* amorphous Ga-Zn oxide (Ga:Zn = 1:1), Zn atom (bonded to 4 O; 3.80 Å from the defect) at an O vacancy (charge +2; the missing O was bonded to 1 Ga and 2 Zn; nearest metals Zn at 1.9 Å, Ga at 2.4 Å, Zn at 2.4 Å, Ga at 2.7 Å and Zn at 2.8 Å): LAK on r²SCAN geometries (remark: such values missed their lab check; a learned potential made the glass) ⁶⁷Zn NMR quadrupolar coupling parameter C_Q 23.6 MHz
* amorphous In-Ga-Zn oxide (In:Ga:Zn = 3:2:1), Zn atom (bonded to 4 O; to 5 O without the defect; 3.80 Å from the defect) at an O vacancy holding one H (charge -1; as H on metal; the missing O was bonded to 1 In, 2 Ga and 1 Zn; nearest metals Ga at 1.8 Å, Ga at 2.2 Å, In at 2.5 Å, Ga at 3.0 Å and Zn at 3.2 Å): HSE06 on r²SCAN geometries (remark: such values missed their lab check; a learned potential made the glass; it may ionize in a larger cell; metals trap two of the electrons, and in HSE06 such forms are almost never as stable as charge +1; includes a lasting rearrangement of the glass; the sign means little, as η is near 1) ⁶⁷Zn NMR quadrupolar coupling parameter C_Q 22.1 MHz
* amorphous In-Zn oxide (In:Zn = 1:2), Zn atom (bonded to 5 O; to 4 O without the defect; 3.19 Å from the defect) at an O vacancy (charge +2; the missing O was bonded to 2 In and 2 Zn; nearest metals Zn at 1.7 Å, In at 2.2 Å, In at 2.3 Å, Zn at 2.9 Å and Zn at 3.2 Å): HSE06 on r²SCAN geometries (remark: such values missed their lab check; a learned potential made the glass; the sign means little, as η is near 1) ⁶⁷Zn NMR quadrupolar coupling parameter C_Q -14.3 MHz
* amorphous In-Ga-Zn-O (In:Ga:Zn = 1:3:2), Zn atom (bonded to 4 O and 1 H; to 4 O without the defect; 1.96 Å from the defect) at an O vacancy holding one H (charge -1; as H on metal; the missing O was bonded to 2 Ga and 2 Zn; nearest metals Ga at 1.8 Å, Zn at 2.2 Å, Ga at 2.4 Å, Zn at 3.3 Å and Ga at 3.6 Å): LAK on r²SCAN geometries (remark: such values missed their lab check; a learned potential made the glass; metals trap two of the electrons, and in HSE06 such forms are almost never as stable as charge +1) ⁶⁷Zn NMR quadrupolar coupling parameter C_Q 40.2 MHz
* amorphous In-Zn oxide (In:Zn = 1:5), Zn atom (bonded to 4 O; 3.99 Å from the defect) at an O vacancy holding one H (charge +1; as H on metal; the missing O was bonded to 4 Zn; nearest metals Zn at 1.9 Å, Zn at 2.0 Å, Zn at 2.1 Å, Zn at 3.1 Å and Zn at 3.1 Å): r2SCAN meta-GGA (remark: such values missed their lab check; a learned potential made the glass) ⁶⁷Zn NMR quadrupolar coupling parameter C_Q -15.5 MHz, EFG tensor asymmetry 0.84
* amorphous In-Zn-O with In:Zn = 2:1, Zn atom (bonded to 4 O; 3.49 Å from the defect) at interstitial H (charge +1; as a hydroxyl; nearest metals Zn at 2.4 Å, In at 2.6 Å, In at 2.8 Å, In at 2.8 Å and In at 3.4 Å): LAK on r²SCAN geometries (remark: such values missed their lab check; a learned potential made the glass; includes a lasting rearrangement of the glass) ⁶⁷Zn NMR quadrupolar coupling parameter C_Q 25.4 MHz
* amorphous In-Ga-Zn-O (In:Ga:Zn = 2:1:3), Zn atom (bonded to 4 O; 3.72 Å from the defect) at interstitial H (charge -1; as a hydroxyl; nearest metals Zn at 2.1 Å, Zn at 2.3 Å, Zn at 2.4 Å, In at 2.5 Å and In at 2.7 Å): HSE06 on r²SCAN geometries (remark: such values missed their lab check; a learned potential made the glass; the structure isn't a minimum in HSE06; metals trap two of the electrons, and in HSE06 such forms are almost never as stable as charge +1; includes a lasting rearrangement of the glass) ⁶⁷Zn NMR quadrupolar coupling parameter C_Q 16.2 MHz
* amorphous Ga-Zn-O with Ga:Zn = 5:1, Zn atom (bonded to 4 O; 3.71 Å from the defect) at an O vacancy holding one H (charge -1; as H on metal; the missing O was bonded to 3 Ga; nearest metals Ga at 1.9 Å, Ga at 2.0 Å, Ga at 2.5 Å, Ga at 2.9 Å and Zn at 3.0 Å): r2SCAN meta-GGA (remark: such values missed their lab check; a learned potential made the glass; metals trap two of the electrons; includes a lasting rearrangement of the glass) ⁶⁷Zn NMR quadrupolar coupling parameter C_Q 27.3 MHz, EFG tensor asymmetry 0.63
* amorphous Ga-Zn oxide (Ga:Zn = 2:1), Zn atom (with a share of the trapped electrons; neighbours O at 1.91, 2.00 and 2.35 Å; nearest metal Zn at 2.31 Å; 2.58 Å from the defect) at interstitial H (charge -1; as a hydroxyl; nearest metals Ga at 2.5 Å, Zn at 2.5 Å, Zn at 2.5 Å, Zn at 2.6 Å and Ga at 2.7 Å): HSE06 on r²SCAN geometries (remark: such values missed their lab check; a learned potential made the glass; metals trap two of the electrons; includes a lasting rearrangement of the glass) ⁶⁷Zn NMR quadrupolar coupling parameter C_Q 32.9 MHz, EFG tensor asymmetry 0.77
* amorphous Ga-Zn oxide (Ga:Zn = 1:5), Zn atom (bonded to 4 O; 3.32 Å from the defect) at interstitial H (charge -1; as H on metal; nearest metals Zn at 1.7 Å, Zn at 1.7 Å, Ga at 2.9 Å, Zn at 3.2 Å and Zn at 3.2 Å): HSE06 on r²SCAN geometries (remark: such values missed their lab check; a learned potential made the glass; usually not the lowest form at this charge) ⁶⁷Zn NMR quadrupolar coupling parameter C_Q 19.4 MHz
* amorphous Ga-Zn-O with Ga:Zn = 1:2, Zn atom (bonded to 3 O; to 4 O without the defect; 2.52 Å from the defect) at an O vacancy holding one H (charge +1; as H on metal; the missing O was bonded to 1 Ga and 3 Zn; nearest metals Ga at 1.9 Å, Zn at 2.0 Å, Zn at 2.5 Å, Zn at 2.6 Å and Zn at 3.5 Å): HSE06 on r²SCAN geometries (remark: such values missed their lab check; a learned potential made the glass) ⁶⁷Zn NMR quadrupolar coupling parameter C_Q 42.6 MHz
* amorphous In-Ga-Zn-O (In:Ga:Zn = 1:3:6), Zn atom (bonded to 4 O; to 5 O without the defect; 2.61 Å from the defect) at an O vacancy (charge 0; the missing O was bonded to 1 Ga and 3 Zn; nearest metals Zn at 1.5 Å, Ga at 2.2 Å, Zn at 2.4 Å, Zn at 2.6 Å and Ga at 3.1 Å): HSE06 on r²SCAN geometries (remark: such values missed their lab check; a learned potential made the glass; it may ionize in a larger cell) ⁶⁷Zn NMR quadrupolar coupling parameter C_Q 30.4 MHz
* amorphous In-Ga-Zn oxide (In:Ga:Zn = 2:3:1), Zn atom (bonded to 4 O; 3.25 Å from the defect) at interstitial H (charge -1; as a hydroxyl; nearest metals Ga at 2.1 Å, Ga at 2.3 Å, In at 2.4 Å, Zn at 2.7 Å and Zn at 3.2 Å): r2SCAN meta-GGA (remark: such values missed their lab check; a learned potential made the glass; the structure isn't a minimum in HSE06; metals trap two of the electrons, and in HSE06 such forms are almost never as stable as charge +1) ⁶⁷Zn NMR quadrupolar coupling parameter C_Q 17.9 MHz, EFG tensor asymmetry 0.42
* amorphous In-Zn-O with In:Zn = 1:1, Zn atom (bonded to 4 O; 3.29 Å from the defect) at interstitial H (charge +1; as a hydroxyl; nearest metals Zn at 2.5 Å, Zn at 2.5 Å, Zn at 2.5 Å, In at 2.7 Å and In at 2.8 Å): HSE06 on r²SCAN geometries (remark: such values missed their lab check; a learned potential made the glass; includes a lasting rearrangement of the glass) ⁶⁷Zn NMR quadrupolar coupling parameter C_Q 20.8 MHz
* amorphous In-Ga-Zn-O (In:Ga:Zn = 4:1:1), Zn atom (bonded to 4 O and 1 H; to 4 O without the defect; 1.84 Å from the defect) at interstitial H (charge -1; as H on metal; nearest metals Ga at 1.6 Å, Zn at 1.8 Å, In at 2.5 Å, Zn at 2.7 Å and Ga at 3.1 Å): LAK on r²SCAN geometries (remark: such values missed their lab check; a learned potential made the glass; usually not the lowest form at this charge; includes a lasting rearrangement of the glass) ⁶⁷Zn NMR quadrupolar coupling parameter C_Q -17.8 MHz
* amorphous In-Ga-Zn oxide (In:Ga:Zn = 1:1:2), Zn atom (bonded to 4 O; 2.73 Å from the defect) at interstitial H (charge -1; as H on metal; nearest metals Ga at 1.6 Å, In at 2.2 Å, Zn at 2.6 Å, Zn at 2.7 Å and Ga at 3.6 Å): r2SCAN meta-GGA (remark: such values missed their lab check; a learned potential made the glass; usually not the lowest form at this charge; includes a lasting rearrangement of the glass) ⁶⁷Zn NMR quadrupolar coupling parameter C_Q -11.0 MHz, EFG tensor asymmetry 0.62
* amorphous In-Zn oxide (In:Zn = 1:3), Zn atom (bonded to 4 O; 3.15 Å from the defect) at an O vacancy holding two H (charge 0; as two H on metals; the missing O was bonded to 4 Zn; nearest metals Zn at 1.7 Å, Zn at 2.0 Å, Zn at 2.5 Å, Zn at 3.1 Å and Zn at 3.4 Å): r2SCAN meta-GGA (remark: such values missed their lab check; a learned potential made the glass; includes a lasting rearrangement of the glass) ⁶⁷Zn NMR quadrupolar coupling parameter C_Q -10.9 MHz, EFG tensor asymmetry 0.78
* amorphous In-Ga-Zn oxide (In:Ga:Zn = 1:4:1), Zn atom (bonded to 5 O at 1.95 to 2.10 Å), defect-free, quenched sample 7: LAK on r²SCAN geometries (remark: such values missed their lab check; a learned potential made the glass) ⁶⁷Zn NMR quadrupolar coupling parameter C_Q 15.1 MHz
* amorphous In-Ga-Zn-O (In:Ga:Zn = 2:1:2), Zn atom (bonded to 3 O and 1 H; to 4 O without the defect; 1.77 Å from the defect) at an O vacancy holding one H (charge +1; as H on metal; the missing O was bonded to 1 In, 1 Ga and 1 Zn; nearest metals Ga at 1.9 Å, Zn at 2.2 Å, Zn at 2.7 Å, In at 3.0 Å and Ga at 3.7 Å): LAK on r²SCAN geometries (remark: such values missed their lab check; a learned potential made the glass; the sign means little, as η is near 1) ⁶⁷Zn NMR quadrupolar coupling parameter C_Q 21.8 MHz
* amorphous In-Ga-Zn oxide (In:Ga:Zn = 1:1:4), Zn atom (bonded to 4 O; 3.27 Å from the defect) at interstitial H (charge -1; as a hydroxyl; nearest metals Zn at 2.5 Å, Zn at 2.5 Å, In at 2.7 Å, Zn at 2.7 Å and Zn at 2.8 Å): LAK on r²SCAN geometries (remark: such values missed their lab check; a learned potential made the glass; metals trap two of the electrons, and in HSE06 such forms are almost never as stable as charge +1; includes a lasting rearrangement of the glass) ⁶⁷Zn NMR quadrupolar coupling parameter C_Q 11.4 MHz
* amorphous In-Ga-Zn-O (In:Ga:Zn = 3:1:1), Zn atom (bonded to 3 O; 3.65 Å from the defect) at an O vacancy holding one H (charge -1; as H on metal; the missing O was bonded to 2 In and 2 Zn; nearest metals Zn at 1.8 Å, Zn at 1.9 Å, In at 2.1 Å, In at 2.6 Å and Zn at 3.7 Å): HSE06 on r²SCAN geometries (remark: such values missed their lab check; a learned potential made the glass; it may ionize in a larger cell; metals trap two of the electrons, and in HSE06 such forms are almost never as stable as charge +1) ⁶⁷Zn NMR quadrupolar coupling parameter C_Q 17.4 MHz
* non-crystalline InGaZnO$_4$ formed by cooling at 3 kelvin per picosecond, Zn atom (bonded to 4 O at 1.92 to 2.07 Å), pristine, quenched model 6: r²SCAN with semicore states (remark: such values missed their lab check; a learned potential made the glass) ⁶⁷Zn NMR quadrupolar coupling parameter C_Q 21.9 MHz
* amorphous In-Zn-O with In:Zn = 5:1, Zn atom (bonded to 4 O; to 5 O without the defect; 2.81 Å from the defect) at an O vacancy holding two H (charge +2; as one H on metal and a hydroxyl; the missing O was bonded to 3 In; nearest metals In at 2.0 Å, In at 2.3 Å, In at 2.7 Å, Zn at 2.8 Å and In at 3.5 Å): HSE06 on r²SCAN geometries (remark: such values missed their lab check; a learned potential made the glass) ⁶⁷Zn NMR quadrupolar coupling parameter C_Q 17.5 MHz